Simulation summary

Q: What does r²SCAN give for a Ga atom (bonded to 5 O; 3.81 Å from the defect) at interstitial H (charge -1; as H on metal; nearest metals Ga at 1.6 Å, Ga at 2.2 Å, In at 2.2 Å, Ga at 2.8 Å and Zn at 3.0 Å) in a-InGaZnO4 model prepared by cooling at 270 K/ps (remark: such values missed their lab check; a learned potential made the glass; usually not the lowest form at this charge)?
A: The nuclear quadrupole coupling constant C_Q of ⁷¹Ga is -18.0 MHz and the EFG asymmetry parameter η is 0.44.

Task: estimate the r²SCAN result for a Ga atom (bonded to 4 O; 1.95 Å from the defect) at an O vacancy (charge +2; the missing O was bonded to 1 In and 2 Ga; nearest metals Ga at 2.0 Å, In at 2.4 Å, Ga at 2.6 Å, Zn at 2.6 Å and In at 3.2 Å) in amorphous In-Ga-Zn oxide (In:Ga:Zn = 1:2:1) (remark: such values missed their lab check; a learned potential made the glass; includes a lasting rearrangement of the glass; the sign means little, as η is near 1).
Answer: nuclear quadrupole coupling constant C_Q of ⁷¹Ga -19.2 MHz and EFG asymmetry parameter η 0.94

Task: estimate the HSE06 on r2SCAN geometries result for a Ga atom (with a share of the trapped electrons; neighbours O at 1.87, 1.89 and 1.96 Å; nearest metal Ga at 2.38 Å; 2.82 Å from the defect) at interstitial H (charge -1; as a hydroxyl; nearest metals Ga at 2.4 Å, Ga at 2.4 Å, Ga at 2.8 Å, Ga at 3.0 Å and Ga at 3.3 Å) in amorphous Ga2O3 (remark: such values missed their lab check; a learned potential made the glass; metals trap two of the electrons, and in HSE06 such forms are almost never as stable as charge +1; includes a lasting rearrangement of the glass; the sign means little, as η is near 1).
Answer: nuclear quadrupole coupling constant C_Q of ⁷¹Ga -29.4 MHz and EFG asymmetry parameter η 0.99

Task: estimate the HSE06 on r2SCAN geometries result for a Ga atom (bonded to 4 O; 3.53 Å from the defect) at an O vacancy holding one H (charge +1; as H on metal; the missing O was bonded to 1 In, 1 Ga and 2 Zn; nearest metals In at 2.0 Å, Zn at 2.3 Å, Zn at 2.4 Å, Ga at 2.7 Å and Zn at 3.5 Å) in amorphous phase of In-Ga-Zn-O with 1:1:2 cation stoichiometry (remark: such values missed their lab check; a learned potential made the glass; includes a lasting rearrangement of the glass).
Answer: nuclear quadrupole coupling constant C_Q of ⁷¹Ga 27.0 MHz

Task: estimate the r²SCAN result for a Ga atom (bonded to 4 O at 1.84 to 1.88 Å) in amorphous phase of In-Ga-Zn-O with 2:2:1 cation stoichiometry (defect-free, melt-quenched sample 2) (remark: such values missed their lab check; a learned potential made the glass).
Answer: nuclear quadrupole coupling constant C_Q of ⁷¹Ga 8.9 MHz and EFG asymmetry parameter η 0.46

Q: What does LAK on r2SCAN geometries give for a Ga atom (with a share of the trapped electrons; neighbours O at 1.91, 1.92 and 1.95 Å; nearest metal Zn at 2.37 Å; 2.94 Å from the defect) at interstitial H (charge -1; as a hydroxyl; nearest metals Ga at 2.3 Å, Zn at 2.5 Å, Ga at 2.8 Å, Zn at 2.8 Å and Ga at 2.9 Å) in amorphous phase of In-Ga-Zn-O with 1:3:2 cation stoichiometry (remark: such values missed their lab check; a learned potential made the glass; metals trap two of the electrons, and in HSE06 such forms are almost never as stable as charge +1)?
A: The nuclear quadrupole coupling constant C_Q of ⁷¹Ga is -27.8 MHz and the EFG asymmetry parameter η is 0.02.

Task: estimate the HSE06 on r2SCAN geometries result for a Ga atom (bonded to 5 O; 2.45 Å from the defect) at interstitial H (charge -1; as a hydroxyl; nearest metals Ga at 2.4 Å, Zn at 2.5 Å, Zn at 2.5 Å, In at 2.5 Å and Zn at 2.6 Å) in amorphous phase of In-Ga-Zn-O with 2:1:3 cation stoichiometry (remark: such values missed their lab check; a learned potential made the glass; it may ionize in a larger cell; metals trap two of the electrons, and in HSE06 such forms are almost never as stable as charge +1; includes a lasting rearrangement of the glass).
Answer: nuclear quadrupole coupling constant C_Q of ⁷¹Ga -25.5 MHz

Q: What does HSE06 on r2SCAN geometries give for a Ga atom (bonded to 4 O; 3.96 Å from the defect) at an O vacancy holding one H (charge -1; as H on metal; the missing O was bonded to 1 Ga and 2 Zn; nearest metals Ga at 1.9 Å, Zn at 2.0 Å, Zn at 2.5 Å, Zn at 3.5 Å and Zn at 3.6 Å) in amorphous phase of In-Ga-Zn-O with 1:1:4 cation stoichiometry (remark: such values missed their lab check; a learned potential made the glass; metals trap two of the electrons, and in HSE06 such forms are almost never as stable as charge +1; includes a lasting rearrangement of the glass)?
A: The nuclear quadrupole coupling constant C_Q of ⁷¹Ga is 15.6 MHz.

Q: What does HSE06 on r2SCAN geometries give for a Ga atom (bonded to 4 O; 3.64 Å from the defect) at an O vacancy holding one H (charge -1; as H on metal; the missing O was bonded to 2 Ga and 2 Zn; nearest metals Ga at 1.3 Å, Zn at 1.8 Å, Zn at 2.1 Å, Zn at 3.2 Å and Zn at 3.4 Å) in a-Ga-Zn-O (cation ratio Ga:Zn = 1:1) (remark: such values missed their lab check; a learned potential made the glass; metals trap two of the electrons, and in HSE06 such forms are almost never as stable as charge +1)?
A: The nuclear quadrupole coupling constant C_Q of ⁷¹Ga is -17.5 MHz.

Task: estimate the r²SCAN result for a Ga atom (bonded to 5 O at 1.87 to 2.25 Å) in a-Ga-Zn-O (cation ratio Ga:Zn = 2:1) (defect-free, melt-quenched sample 2) (remark: such values missed their lab check; a learned potential made the glass).
Answer: nuclear quadrupole coupling constant C_Q of ⁷¹Ga 11.0 MHz and EFG asymmetry parameter η 0.75

Task: estimate the HSE06 on r2SCAN geometries result for a Ga atom (bonded to 4 O; 3.30 Å from the defect) at an O vacancy holding one H (charge +1; as H on metal; the missing O was bonded to 4 Ga; nearest metals Ga at 1.8 Å, Ga at 2.0 Å, Ga at 2.2 Å, Ga at 2.2 Å and Ga at 3.3 Å) in a-In-Ga-O (cation ratio In:Ga = 1:2) (remark: such values missed their lab check; a learned potential made the glass).
Answer: nuclear quadrupole coupling constant C_Q of ⁷¹Ga -20.9 MHz

Q: What does HSE06 on r2SCAN geometries give for a Ga atom (bonded to 6 O; 2.97 Å from the defect) at interstitial H (charge -1; as a hydroxyl; nearest metals Ga at 2.5 Å, In at 2.6 Å, Ga at 2.7 Å, Ga at 3.0 Å and Ga at 3.1 Å) in a-In-Ga-O (cation ratio In:Ga = 1:5) (remark: such values missed their lab check; a learned potential made the glass; metals trap two of the electrons, and in HSE06 such forms are almost never as stable as charge +1)?
A: The nuclear quadrupole coupling constant C_Q of ⁷¹Ga is -9.4 MHz.

Task: estimate the LAK on r2SCAN geometries result for a Ga atom (bonded to 4 O at 1.79 to 1.90 Å) (the higher in coupling of 2 such) in amorphous phase of In-Ga-Zn-O with 3:2:1 cation stoichiometry (defect-free, melt-quenched sample 1) (remark: such values missed their lab check; a learned potential made the glass).
Answer: nuclear quadrupole coupling constant C_Q of ⁷¹Ga 16.9 MHz

Q: What does LAK on r2SCAN geometries give for a Ga atom (bonded to 4 O; 3.40 Å from the defect) at interstitial H (charge +1; as a hydroxyl; nearest metals In at 2.7 Å, In at 2.8 Å, In at 2.9 Å, In at 2.9 Å and In at 3.0 Å) in amorphous phase of In-Ga-Zn-O with 2:3:1 cation stoichiometry (remark: such values missed their lab check; a learned potential made the glass)?
A: The nuclear quadrupole coupling constant C_Q of ⁷¹Ga is -16.4 MHz.

Task: estimate the HSE06 on r2SCAN geometries result for a Ga atom (bonded to 6 O at 1.87 to 2.28 Å) in amorphous In-Ga-Zn oxide (In:Ga:Zn = 1:4:1) (defect-free, quenched sample 2) (remark: such values missed their lab check; a learned potential made the glass; the sign means little, as η is near 1).
Answer: nuclear quadrupole coupling constant C_Q of ⁷¹Ga 14.5 MHz

Q: What does r²SCAN give for a Ga atom (bonded to 4 O; to 5 O without the defect; 2.64 Å from the defect) at an O vacancy holding two H (charge +2; as one H on metal and a hydroxyl; the missing O was bonded to 2 Ga and 2 Zn; nearest metals Ga at 1.8 Å, Zn at 2.2 Å, Ga at 2.3 Å, Zn at 2.5 Å and Ga at 3.2 Å) in a-Ga-Zn-O (cation ratio Ga:Zn = 5:1) (remark: such values missed their lab check; a learned potential made the glass)?
A: The nuclear quadrupole coupling constant C_Q of ⁷¹Ga is 23.4 MHz and the EFG asymmetry parameter η is 0.80.